crystal & symmetry & method & unscreened plasma frequency [eV] & v_F,rms [×10⁵ m/s] & interconnect figure of merit ρλ [×10⁻¹⁶ Ω m²] & min. plasma freq. [eV] & ħω_p (max) [eV] & ρλ along the most favorable axis [×10⁻¹⁶ Ω m²] \\
\hline
Mg2Ag7Al2 & Imm2, orthorhombic & DFT (r2SCAN) & 5.66 & 9.99 & 16.4 & 4.26 & 6.69 & 12.0 \\